{"compound": "Nb24InLa7O72", "space_group": "Cm, monoclinic", "system": "shells: O 2p", "method": "PBEsol-1/2 on O 2p", "band gap in PBEsol-1/2 on O 2p [eV]": 3.77}